r²SCAN run on SnGe [P3m1], +1.5% biaxial strain in the (11-20) plane, other dimensions held finished: energy relative to the unstrained cell = 5.390 meV/atom, mean in-plane stress, positive in tension = 1.917 GPa